Simulation summary

Calculations on Co replacing Ni in NiSr2Si3 (space group Pmm2) (1 in 4) with r2SCAN+rVV10 yield a substitution energy of 0.86 eV.
With GGA-PBEsol, we obtain for SnGe3S2TeSe (space group Cm) a theoretical density of 5.551 g/cc, a mean nearest-neighbour distance of 2.667 angstrom, an a of 26.87 angstrom, a unit cell dimension b of 3.969 angstrom, a c-axis lattice parameter of 6.842 angstrom and a β (conventional cell) of 95.18 °.
With HISS, we obtain for the (001) surface of Pb2O3 (dilead trioxide) (space group Pnma) (5.9 Å film) an ionization energy of 6.27 eV.
With DFT-LDA, we obtain for Cu2LaMg6 (space group P4/mmm) (remark: doubtful: it includes the strain energy of another functional's geometry) a formation energy per atom of -0.05 eV/atom.
With r2SCAN+D3(BJ)-ATM, we obtain for Zn replacing Al (site 2 of 2) in Al4Ga3N7 (space group R-3m) (25% Zn) (remark: doubtful: the moment doesn't fit the electron count, so bands are partly filled on this k-mesh) a total spin magnetic moment of the cell of 0.840 μB and a maximum site-projected spin moment of 0.359 μB.
Calculations on the (10-10) surface of Al2Ga4Ag2Mg3 (space group P-3m1) (7.6 Å film) with DFT-LDA yield a D(E) averaged from about 0.2 eV below to about 0.2 eV above EF of 0.389 states/eV per atom.
Calculations on a neutral Na vacancy defect (site 2 of 2) in YLaNa2Se4 (space group P2/m) (32-atom cell) with r²SCAN (remark: doubtful: the moment doesn't fit the electron count, so bands are partly filled on this k-mesh) yield a total spin magnetic moment of the cell of 0.778 μB and a maximum site-projected spin moment of 0.080 μB.
Calculations on Hf replacing Y (8-fold site) in TaY3O7 (space group Cmcm) (1 in 12) with r²SCAN yield an a of 7.366 angstrom, a unit cell dimension b of 10.48 angstrom, a c-axis lattice parameter of 7.411 angstrom, an average distance from the dopant site to its 8 nearest neighbors of 2.308 angstrom and a relative change in volume per atom of -1.367 %.
Calculations on Ca3AgGa3Sn2 (space group P-62m) with MS-B86bl yield a D(E) averaged from about 0.2 eV below to about 0.2 eV above EF of 0.251 states/eV per atom.
With r²SCAN, we obtain for the (10-11) surface of Ir3Fe2 (space group R-3m) (9.2 Å film) a net spin moment of 1.43 μB per atom.
With r²SCAN, we obtain for the (100) surface of Ga2Au2Y (space group I4/mmm) (7.9 Å film) a surface energy σ of 1.16 J m-2.
Calculations on Al replacing Ge in PdPtMgGe (space group F-43m) (1 in 8) with r²SCAN yield an a of 6.240 angstrom, an average distance from the dopant site to its 8 nearest neighbors of 2.652 angstrom and a relative change in volume per atom of -0.506 %.
Calculations on LiCsTeBr2Cl4 (space group C2) with SevenNet-l3i5+D3(BJ) (machine-learned potential) yield a polycrystalline shear wave velocity of 1.115 km/s and a Debye characteristic temperature from elastic data of 115.5 K.
With r²SCAN, we obtain for a neutral Nb vacancy defect in Mn2Nb Laves phase (36-atom cell) an average outward breathing displacement of the defect's nearest neighbours of -0.042 angstrom and a maximum atomic displacement in the host lattice of 0.319 angstrom.
Calculations on TiNbAl (space group P63/mmc) with MACE-MPA-0 (machine-learned potential) yield a lowest q = 0 optical phonon frequency ν_opt (minus sign if imaginary) of 88.66 cm⁻¹.
With GGA-PBEsol, we obtain for Si substituting for Ge (4-fold site) in Sr2AgGa4Ge3 (space group C222) (1 in 9) a substitution energy of 0.27 eV.